Simulation summary

| Formula | System | Functional | Remark | Theoretical gap of the thin slab with its surface states (after the step, with any gaseous product gone) [eV] | Highest occupied level of the slab (after the step, with any gaseous product gone, relative to vacuum) [eV] | Lowest unoccupied level of the slab (after the step, with any gaseous product gone, relative to vacuum) [eV] |
|---|---|---|---|---|---|---|
| hydroxylated α-cristobalite SiO2(101) (single silanols, 4.9 OH/nm²) | reaction Ge-O-H* + ZnEt2 → Ge-O-ZnEt* + C2H6 (next cycle's ligand exchange; following O-H* + GeCl4 → O-GeCl3* + HCl and then O-GeCl3* + H2O → O-GeCl2(OH)* + HCl and then O-GeCl2(OH)* + H2O → O-GeCl(OH)2* + HCl and then O-GeCl(OH)2* + H2O → O-Ge(OH)3* + HCl; the grafted Ge is bonded to one O of the surface), 1.63 nm² surface cell | HSE06-D3(BJ)//r2SCAN+rVV10 | other bonds change too | 5.41 | -7.09 | -1.68 |